Cu8GaSiGe (Imm2)
functional: OFR2
D(E) averaged from about 0.4 eV below to about 0.4 eV above EF: 0.273 states/eV per atom

BaSrMgH6 (P3m1)
functional: WC
remark: doubtful
electron band mass: 0.41 mₑ

Heusler ErCu2In
functional: GAM
D(E) averaged from about 0.4 eV below to about 0.4 eV above EF: 2.626 states/eV per atom
spin polarisation of the electronic states near the Fermi level: -82.73 %
largest on-site spin moment: 2.349 μB

6R-TaSe2, I dopant on a Se site (I_{Se}) (site 3 of 4), site fraction 1/16
functional: HSE06+D3(BJ)
D(E) averaged from about 0.4 eV below to about 0.4 eV above EF: 0.360 states/eV per atom

B19 VPt(001) surface, 19.0 Å thick layer
functional: r2SCAN
surface energy: 2.13 J/m²

Pb3CdS2Se2 (R-3m)
functional: r2SCAN
cell parameter a: 4.198 angstrom
cell length c: 41.27 angstrom

TiTaNbMo5 (Immm)
functional: PBEsol
D(E) averaged from about 0.4 eV below to about 0.4 eV above EF: 0.786 states/eV per atom
enthalpy of mixing ΔH_mix from the I4/mmm end members TiTa2Mo5 and TiNb2Mo5: 0.203 meV atom⁻¹

Y2SiSe(110) surface (I4_1/amd), 8.1 Å thick layer
functional: r2SCAN
avg. NN distance rNN: 2.805 angstrom
film thickness t from the outermost nuclear positions: 6.330 angstrom
separation of the closest pair of atoms: 2.746 angstrom

Ba2CaBiO6(11-20) surface (R-3), 12.3 Å thick layer
functional: HISS
calculated bandgap energy: 0.00 eV

NbGe (P2_13)
functional: HSE06
remark: doubtful: it includes the strain energy of another functional's geometry
heat of formation: -0.46 eV per atom

Be2Hf (P6/mmm)
functional: r2SCAN
cell parameter a: 3.775 angstrom
cell length c: 3.169 angstrom
experimental value: a = 3.787, c = 3.159 Å (AlB2 type)

C40 TaSi2(11-20) surface (P6_422), 10.3 Å thick layer
functional: HSE06
D(E) averaged from about 0.2 eV below to about 0.2 eV above EF: 0.318 states/eV per atom

Hf2Ge (P-62m), Ti substituting for Hf (11-fold site), 1 in 18
functional: r2SCAN+SOC
D(E) averaged from about 0.4 eV below to about 0.4 eV above EF: 0.478 states/eV per atom

vacancy-ordered double perovskite Cs2HfBr6 (Fm-3m), (111) surface, 18.7 Å film
functional: HSE06
avg. NN distance rNN: 2.892 angstrom
film thickness t from the outermost nuclear positions: 15.81 angstrom
separation of the closest pair of atoms: 2.604 angstrom

Ta2Mn3Ge (P6_3/mmc), neutral Ge monovacancy (V_{Ge}), 36 atoms per supercell
functional: r2SCAN
D(E) averaged from about 0.4 eV below to about 0.4 eV above EF: 0.836 states/eV per atom
spin polarisation of the electronic states near the Fermi level: -2.60 %
net spin magnetisation per cell: 29.21 μB
largest on-site spin moment: 2.471 μB

Mg9In4 (I4/m), neutral In monovacancy (V_{In}), 39-atom cell, Mg-rich growth conditions
functional: r2SCAN
remark: doubtful
formation enthalpy: 0.86 eV